Calculations on FeCuLaCaO5(101) surface [P4mm, #99] with r²SCAN+U (remark: perhaps lowered by a distortion) yield a surface energy of 1.04 J/m².
Calculations on tau-Al3Co20B6(100) surface with PBEsol yield a surface energy of 3.08 J/m².
Calculations on TiHfLa3LiO9(10-1) surface [Pc, #7] with r2SCAN yield a surface energy of 1.17 J/m².
With r2SCAN, we obtain for a (20-1)-oriented surface of LaYO3 (lanthanum yttrium oxide) [Cm, #8] a surface energy of 0.81 J/m².
With r2SCAN, we obtain for Co2TaHf(211) surface [Fm-3m, #225] a surface energy of 2.63 J/m².
With r2SCAN, we obtain for a (201)-oriented surface of CrTe (chromium monotelluride) [P4_2/mmc, #131] (remark: may be polar) a surface energy of 0.42 J/m².
With r2SCAN, we obtain for Fe4Mn3CrTi3Zr(101) surface [Cm, #8] a surface energy of 2.39 J/m².
Calculations on AuBiO2(001) surface [P2_1/m, #11] with r2SCAN yield a surface energy of 0.22 J/m².
With r2SCAN, we obtain for the (201) surface of V3CoNi2Si3 [P21/c] a surface energy of 2.47 J/m².
With r²SCAN+U, we obtain for the (101) surface of BeMn8SiB10O24Te2 [P-4] (remark: may be polar) a surface energy of 0.96 J/m².
Calculations on the (310) surface of TiAg4 [I4/m] with r2SCAN yield a surface energy of 1.35 J/m².
Calculations on NbCaO3(011) surface [Pnma, #62] with r2SCAN yield a surface energy of 1.37 J/m².
With r²SCAN+rVV10, we obtain for sulvanite-type copper tantalum selenide(311) surface [P-43m, #215] (remark: may be polar) a surface energy of 0.79 J/m².
Calculations on the (101) surface of RaCN2 [I4/mcm] with r2SCAN yield a surface energy of 0.60 J/m².
Calculations on Fe8MoTi3(01-12) surface [R3m, #160] with r2SCAN yield a surface energy of 2.66 J/m².
Calculations on the (12-38) surface of Rb3TlI4 [R-3m] with r²SCAN+rVV10 yield a surface energy of 0.21 J/m².
Calculations on Os2Re2ScB3C2(10-10) surface [P6_3/mmc, #194] with r2SCAN yield a surface energy of 2.86 J/m².
With r2SCAN, we obtain for Si3B22C4(01-1) surface [P1, #1] a surface energy of 2.50 J/m².
Calculations on TiPt3K2Cl12(01-2) surface [P-1, #2] with r2SCAN yield a surface energy of 0.06 J/m².
Calculations on the (011) surface of FeSO4·5H2O [P-1] with r²SCAN+rVV10 yield a surface energy of 0.33 J/m².
Calculations on the (103) surface of MgZnSe2 [I-42d] with r2SCAN yield a surface energy of 0.59 J/m².
With r2SCAN, we obtain for Bi2TlRb2F10(010) surface [Pmmm, #47] a surface energy of 0.23 J/m².
Calculations on NiSr2O4(001) surface [I4/mmm, #139] with r2SCAN yield a surface energy of 0.60 J/m².
Calculations on Ir7Fe5(201) surface [Cmmm, #65] with r2SCAN yield a surface energy of 2.24 J/m².